Calculated properties

According to RPBE//r²SCAN+rVV10, the ligand transfer O* + PF5 → O-PF4* + F*, which hands F to a top Zn atom (originally bonded to 3 O) on adsorbate-free wurtzite ZnO(10-10) (cell area 1.34 nm²) (remark: not checked against measurements) has an activation barrier (from the adsorbed state) of 0.27 eV, a transition-state energy (relative to the separated reactants) of -0.34 eV and a reverse barrier of 0.51 eV.

According to LAK ΔSCF on r²SCAN geometries, an In atom (neighbours O at 2.09, 2.10, 2.14, 2.16 and 2.18 Å; nearest metal Zn at 2.96 Å; 2.33 Å from the defect) at an O vacancy (charge +2; the missing O was bonded to 3 In; nearest metals In at 2.3 Å, In at 2.4 Å, In at 2.5 Å, Zn at 3.2 Å and In at 3.4 Å) in amorphous phase of In-Ga-Zn-O with 2:1:2 cation stoichiometry (remark: not checked against measurements; a learned potential made the glass; includes a lasting rearrangement of the glass; without the cell's charged background, about 0.2 eV higher per unit of positive charge) has a core-level In 3d binding-energy shift (relative to its element's mean in the defect-free film) of 0.31 eV.

According to HSE06, an As vacancy with extra F near the In-terminated InAs(001)/Al2O3 interface (depth 2.0 Å in InAs from interface 1, upper cation-terminated InAs(001)/Al2O3 interface) (remark: one site in one model; includes a wider rearrangement of the stack; the defect moves or rebonds away from this site; its depth differs with its charge; not checked against measurements) has a passivation reaction energy (negative if exothermic) exchanging atoms with F2 molecules (Fermi level at mid-gap of InAs) of -3.27 eV and a passivation reaction energy (negative if exothermic) from HF, releasing 1/2 H2 (Fermi level at mid-gap of InAs) of -0.37 eV.

According to PBEsol on HSE06 geometries, substitutional Sn on the Ge site next to a H interstitial in zinc-blende SiGe [F-43m, cubic] (an ordered alloy, charge 0, spin 1/2, about C3v symmetry, nucleus: Sn with 4 Si at 2.55 to 2.85 Å, part of the defect and with the most spin) (remark: this charge is never the stable one; sensitive to the k-mesh) has a net spin on the atom (in its Voronoi cell) of 0.125 electrons.

At the PBEsol + Landauer transport level, P solute at the Σ5 (210)[001] STGB in bcc W (on W sites, solute coverage 1.11 atoms/nm²) (remark: the same calculation in r2SCAN missed its lab check on pure metals' clean boundaries; the functionals differ widely on the added resistance; may not be converged) shows a specific resistance added to the clean boundary's of 0 fΩ m², a specific resistance of 1.33 fΩ m², a mean electron reflection probability of 55.5 % and a Landauer conductance per area of 0.4162 ×10¹⁵ S/m².

At the r²SCAN+rVV10 level, Zn/Zr co-substituted AlN in the layered hexagonal phase, kept flat, with cation-site fractions of 16.7% and 16.7%, respectively (in-plane cell vectors of the wurtzite phase's (0001) plane scaled by -1% biaxial strain, one special quasi-random Al32Zn8Zr8N48 cell) shows a volume per cation site of 20.75 Å³, a c/a ratio of 1.478 and a mean in-plane stress (positive if tensile) of -29.3 GPa.

At the HSE06 level, substitutional Ni on the Mg site in MgZn3Se4 [P-43m, cubic] (alloy with ordered site occupancies) (remark: less sure for a partly filled d or f shell; the host's gap may be too narrow; this method missed its lab check) shows a transition level above valence band (0/-1) of 2.00 eV and a transition level below conduction band (0/-1) of 0.64 eV.

At the r²SCAN+rVV10 level, the reaction Si-Si + H2 → Si-H + H-Si of one molecule with one Si-Si bond in amorphous Si52N56H16 (a model of Si-rich SiN:H at 13 at.% H concentration) (one 2.37 Å Si–Si bond chosen for a low-energy product, attacked Si bonded to 3 N and 1 Si, leaving Si bonded to 3 N and 1 Si at 98°, 98° and 117° to the bond) (remark: this method missed its lab check on reaction energies; the glass is a bond-switching model) shows a reaction energy (from the free gas and the empty glass, negative if favourable) of -0.57 eV.

At the r2SCAN level, heavily doped AlSb (F-43m) with 3.12% substitution of Al by Be ([Be] = 5.4×10²⁰ cm⁻³) (neutral dopant repeated periodically, cell clamped at the dopant-free r2SCAN+rVV10 lattice, SO coupling ignored) (remark: the same calculation in HSE06 missed its lab check) shows a calculated change in the band gap on doping (between the host-like band edges) of -0.018 eV.

According to r²SCAN+rVV10//rev-vdW-DF2, solid Zr(iPr-amd)2Cl2 (molecular crystal, space group P21/c, 8 formula units per primitive cell) (remark: the same calculation in rev-vdW-DF2 missed its lab check on differences between like compounds) has a static sublimation energy (no vibrations) of 143.6 kJ/mol and a sublimation enthalpy at 298 K (estimated as the static energy minus 2RT) of 138.6 kJ/mol.

According to DD-PBE0 on HSE06 geometries, substitutional La on the Zr site next to substitutional Ti on the Zr site in monoclinic ZrO2 [P21/c, monoclinic] (charge 0, spin 1/2, about C1 symmetry, nucleus: Ti with 6 O at 1.85 to 2.14 Å, part of the defect, 2.89 Å from the atom with the most spin) (remark: a lower, rearranged state exists) has a net spin on the atom (in its Voronoi cell) of -0.014 electrons.

At the PBE0-D3(BJ)//ωB97X-D3(BJ) level, the gas-phase protolysis SiCl(CH3)3 + PH3 → CH3Si(CH3)2PH2 + HCl (remark: the same calculation in ωB97M-V missed its lab check on activation energies) shows a transition-state enthalpy at 298 K (relative to the separated reactants, singlet path, step 2 of 2) of 133.0 kJ/mol.

At the r2SCAN level, a Zn atom (bonded to 3 O and 1 H; to 4 O without the defect; 1.74 Å from the defect) at an O vacancy holding two H (charge 0; as two H on metals; the missing O was bonded to 1 Ga and 3 Zn; nearest metals Ga at 1.6 Å, Zn at 2.1 Å, Zn at 2.2 Å, Zn at 3.0 Å and Zn at 3.5 Å) in amorphous Ga-Zn-O with Ga:Zn = 1:5 (remark: not checked against measurements; a learned potential made the glass; includes a lasting rearrangement of the glass; with the core hole its sign may differ) shows an initial-state Zn 1s binding-energy shift (relative to its element's mean in the defect-free film) of 0.64 eV and an initial-state Zn 1s binding-energy shift (relative to the same atom without the defect) of 0.76 eV.

According to rev-vdW-DF2//r²SCAN+rVV10, a neutral Te atom on Si's site in Si(001)-(2×1)-H surface with the in-plane lattice strained +1.5% from its unstrained value (surface supercell of 2.44 nm²) (remark: r2SCAN+rVV10 missed its lab check) has a segregation energy from the ninth atomic layer to the top atomic layer, with that site's H gone to the gas as ½ H2 (negative if favourable) of -1.44 eV.

According to optB86b-vdW on r²SCAN geometries, Ta on Ru's site in RuTi [Pm-3m] (rich limits set by the pure elements or spontaneous vacancies, ignoring other compounds) (remark: not checked against measurements) has a solution energy (Ru-rich, Ta from bulk Ta) of 1.70 eV and a solution energy (Ti-rich, Ta from bulk Ta) of 0.17 eV.

According to HSE06 (partly with r²SCAN force constants) + T-matrix and Boltzmann transport, substitutional Br on the As site in zinc-blende InAs [F-43m, cubic] (q = +2, without phonon-carrier scattering) (remark: the same calculation in r2SCAN missed its lab check on dopants that give free carriers; the defect's scattering is probably a little low) has a threshold defect concentration (lowering the lattice thermal conductivity at 300 K by 10%) of 6.1e+18 cm⁻³ and a threshold defect concentration (lowering the lattice thermal conductivity at 300 K by 50%) of 1e+20 cm⁻³.

At the PBEsol ΔSCF on r²SCAN+rVV10 geometries level, an N atom (bonded to H and 2 Si, and to Ga of the surface) of intact adsorbed SiMe3(NHSiMe3) on clean GaAs(110) slab (coverage = 0.74/nm2) (remark: not checked against measurements) shows a core-level N 1s binding-energy shift (relative to N bonded to H and 2 Si in gaseous SiMe3(NHSiMe3)) of 0.48 eV.

At the HSE06 level, interstitial O at the interfaces of SiO2 on both polar surfaces of GaN (0.2 Å into the GaN from interface 1, the Ga face, (0001), of GaN against SiO2, bonded to 2 Ga + 1 N at charge +2, bonded to 3 Ga at charge -2) (remark: one site in one model; this method missed its lab check) shows a transition level above valence band of amorphous SiO2 (0/-2) of 3.29 eV and a transition level below conduction band of amorphous SiO2 (0/-2) of 4.19 eV.

According to r²SCAN molecular dynamics, one impact of a neutral 25 eV Ar atom on Cl-terminated Si(100)-(2×1) with 6.8 Cl per nm² replaced by F (incidence normal to the surface, impact site 0.1 Å from the uppermost Si atom, passing 0.59 Å from F sitting 1.5 Å above the top and 0.10 Å from Si sitting at the top, target at 0 K, depths relative to the host's topmost atom, positive down) (remark: one trajectory, not a mean) has a gain in potential energy (at 374.2 fs) of 9.94 eV.

According to PBEsol on HSE06 geometries, Be on Al's site next to Sc on Al's site in wurtzite AlN [P63mc] (charge +1, spin 1, about C1 symmetry, nucleus: N with 1 Be at 1.71 Å, 2 Al at 1.94 to 1.97 Å and 1 Sc at 2.14 Å, 3.23 Å from the atom with the most spin) (remark: not a gapped ground state in this method) has an isotropic ¹⁴N hyperfine coupling a of 6.58 MHz, an axial ¹⁴N hyperfine coupling b (A∥ = a + 2b) of 9.00 MHz, a quadrupole coupling eQVzz/h of ¹⁴N of 2.29 MHz and a net spin on the atom (in its Voronoi cell) of 0.439 electrons.

At the r2SCAN level, an In atom (bonded to 5 O; 3.67 Å from the defect) at interstitial H (charge +1; as a hydroxyl; nearest metals Zn at 2.2 Å, In at 2.5 Å, In at 2.7 Å, Zn at 2.8 Å and Zn at 2.9 Å) in amorphous In-Zn-O with In:Zn = 1:2 (remark: not checked against measurements; a learned potential made the glass; without the cell's charged background, about 0.2 eV higher per unit of positive charge; with the core hole its sign may differ) shows an initial-state In 1s binding-energy shift (relative to its element's mean in the defect-free film) of 0.17 eV and an initial-state In 1s binding-energy shift (relative to the same atom without the defect) of -0.10 eV.

At the PBEsol level, the Co impurity on the (111) surface of Cu [Fm-3m, cubic] (unreconstructed stepped (332) surface, 11.7 Å wide terraces, close-packed B steps with triangular microfacets, one first-layer Cu at the terrace center replaced by Co every 7.6 Å parallel to the step) shows a height above the unrelaxed terrace of -0.12 Å and a shortest Co-Cu distance of 2.45 Å.

According to r²SCAN ΔSCF on HSE06 geometries, a Ge atom (bonded to 1 Si at 2.40 Å and 2 Ge at 2.45 to 2.60 Å; 2.1 Å from the defect's centre; 4.9 Å into the Si0.5Ge0.5 from the interface) at a Ge vacancy (charge 0; 3.5 Å into the Si0.5Ge0.5 from the interface) in a stack of Si0.5Ge0.5 biaxially strained to match the underlying Si(001) substrate (remark: atoms' shifts narrowly missed their lab check; one small model of the interface) has a core-level Ge 2p binding-energy shift (relative to the same atom without the defect) of -0.21 eV.

According to r²SCAN+rVV10, the etch step H2O2(g) → H2O (near the surface, with no covalent bond to it) + O (on a further C and a further H), with the surface's C-H parted (the first reaction of H2O2 near the C-C back bond of (*C)2(*CH)CH) on mono-H diamond(100)-(2×1), one H per dimer atom (cell area 1.01 nm²) has a zero-point correction to the adsorption energy before reaction of 0.03 eV and a zero-point correction to the reaction energy (from the separated reactants to the product) of 0.07 eV.